Cl9 Rb3 Sc2 (R-3c) by r2SCAN+rVV10 → calculated min. direct gap 4.23 eV
Ga1 Li1 Ni1 Zr1 (F-43m) by r2SCAN → per-axis rms displacement of Li atoms from equilibrium at 298 K 0.103 Å, per-axis rms displacement of Zr atoms from equilibrium at 298 K 0.064 Å, per-axis rms displacement of Ni atoms from equilibrium at 298 K 0.073 Å, per-axis rms displacement of Ga atoms from equilibrium at 298 K 0.071 Å